{"formula": "GaAlSb2", "sg": "Cm", "xc": "PET-MAD-S 1.6 (machine-learned potential)", "energy of formation [eV/atom]": 0.1}
{"formula": "CuNiCo", "sg": "I4mm, tetragonal", "xc": "MACE-MPA-0 (machine-learned potential)", "energy of formation [eV/atom]": 0.1}
{"formula": "CoMg4O5", "sg": "R-3m, rhombohedral", "xc": "LDA", "remark": "doubtful: it includes the strain energy of another functional's geometry", "energy of formation [eV/atom]": -2.6}
{"formula": "La4Te3SO4", "sg": "Cm", "xc": "MACE-MPA-0 (machine-learned potential)", "energy of formation [eV/atom]": -2.6}
{"formula": "cubic zirconium monocarbide", "xc": "optB88-vdW", "remark": "doubtful: it includes the strain energy of another functional's geometry", "energy of formation [eV/atom]": -1.0, "measured": "formation enthalpy = -184.6 kJ/mol, or -0.9566 eV/atom (fcc, 298 K)"}
{"formula": "Ti2N2O", "sg": "Cc", "xc": "PBE", "energy of formation [eV/atom]": -1.8}
{"formula": "TiPS3", "sg": "R-3, rhombohedral", "xc": "PBE+D3(BJ)", "energy of formation [eV/atom]": -0.8}
{"formula": "ordered GeS0.5Se0.5", "sg": "Pmc2_1, orthorhombic", "case": "ultrathin sheet, 1 layer thick", "xc": "rev-vdW-DF2", "energy of formation [eV/atom]": -0.2}
{"formula": "ordered CsBr0.5I0.5", "sg": "P4/mmm, tetragonal", "xc": "r²SCAN", "energy of formation [eV/atom]": -2.0}
{"formula": "ScZn2CuS4", "sg": "I-42m, tetragonal", "xc": "PBE", "energy of formation [eV/atom]": -1.0}
{"formula": "SnGeSi10", "sg": "Cm", "xc": "SCAN", "remark": "doubtful: it includes the strain energy of another functional's geometry", "energy of formation [eV/atom]": 0.1}
{"formula": "SnPbTe2", "sg": "R-3m, rhombohedral", "xc": "BLYP", "remark": "doubtful: it includes the strain energy of another functional's geometry", "energy of formation [eV/atom]": -0.3}
{"formula": "GaAl4Sb5", "sg": "Imm2", "xc": "PBEsol", "energy of formation [eV/atom]": -0.1}
{"formula": "BaZrS3 (barium zirconium sulfide)", "sg": "P3m1, trigonal", "xc": "PBEsol", "energy of formation [eV/atom]": -1.6}
{"formula": "WHfO4", "sg": "Cmmm, orthorhombic", "xc": "r²SCAN", "energy of formation [eV/atom]": -2.7}
{"formula": "Nb2Si3C5", "sg": "Imm2, orthorhombic", "xc": "r²SCAN+rVV10", "energy of formation [eV/atom]": 0.1}
{"formula": "Nb4C3N", "sg": "P-6m2, hexagonal", "xc": "SCAN", "remark": "doubtful: it includes the strain energy of another functional's geometry", "energy of formation [eV/atom]": -0.5}
{"formula": "Nb4NiSn", "sg": "P4/mcc", "xc": "PBEsol", "energy of formation [eV/atom]": 0.0}
{"formula": "ordered InTe0.75S0.25", "case": "ultrathin sheet", "xc": "PBE", "energy of formation [eV/atom]": -0.4}
{"formula": "LuInScAlO6", "sg": "R3", "xc": "PBEsol", "energy of formation [eV/atom]": -2.9}
{"formula": "NiO (nickel monoxide)", "sg": "P4_2/mmc, tetragonal", "xc": "PBEsol", "energy of formation [eV/atom]": -0.9, "measured": "NiO (Fm-3m): formation enthalpy = -57.5 kcal/mol (298 K)"}
{"formula": "ScAlIn2O6", "sg": "R3", "xc": "MACE-MPA-0+D3(BJ) (machine-learned potential)", "energy of formation [eV/atom]": -2.6}
{"formula": "Ge6Si", "sg": "C2/m", "xc": "r²SCAN+rVV10", "remark": "doubtful: it includes the strain energy of another functional's geometry", "energy of formation [eV/atom]": 0.0}
{"formula": "GaInSSe", "sg": "R3m, rhombohedral", "case": "ultrathin sheet, 1 layer thick", "xc": "PBE+D3(BJ)", "energy of formation [eV/atom]": -0.5}